Computed values

MgMo9Zn7Al18Ge [P1], (100) surface by the study of adsorption in HSE06 (starting from r2SCAN's structures) => DFT-HSE06 adsorption energy of atomic nitrogen -1.22 eV
Ni5CuZn2N [P4/mmm], (001) surface by the study of adsorption in HSE06 (starting from r2SCAN's structures) => DFT-HSE06 adsorption energy of atomic nitrogen -0.96 eV, DFT-HSE06 adsorption energy of atomic oxygen -0.36 eV, difference in adsorption energies (N minus O) at the HSE06 level -0.60 eV